First-principles data

Ti8LiPtCu2 (C2/m) by optB86b-vdW (remark: doubtful: it includes the strain energy of another functional's geometry) → mixing energy relative to Ti$_{4}$LiCu and Ti$_{4}$PtCu in the Cmmm structure 1.303 meV per atom